Calculated properties

Crystal & Space group & System & Functional & Remark & Surface energy [J m-2] \\
\hline
monoclinic Bi2SeTe2 (010) surface & P21/m & 10.8 Å film & SCAN & doubtful: it includes the strain energy of another functional's geometry & 0.26 \\
tetragonal AgHfZr4 (110) surface & P4/mmm & 4.4 Å film & r²SCAN+rVV10 & - & 1.69 \\
ZrCoGe & P4/nmm & (001) surface, 6.4 Å film & DFT (r2SCAN) & doubtful: it includes the strain energy of another functional's geometry & 1.32 \\
cubic HfIrSn (110) surface & F-43m & 4.5 Å film & optB88-vdW & doubtful: it includes the strain energy of another functional's geometry & 1.69 \\
tetragonal AlCoGe (100) surface & P4/nmm & 5.8 Å film & PET-OMat-S (machine-learned potential) & - & 1.35 \\
tetragonal Se4Zr5 (001) surface & I4/m & 3.6 Å film & hybrid DFT (HSE06) & doubtful: it includes the strain energy of another functional's geometry & 1.22 \\
monoclinic Sn5SrTe6 (010) surface & C2/m & 13.5 Å film & DFT (PBEsol) & - & 0.36 \\
tetragonal Al2MoO6 (001) surface & P42/mnm & 4.3 Å film & WC & doubtful: it includes the strain energy of another functional's geometry & 2.07 \\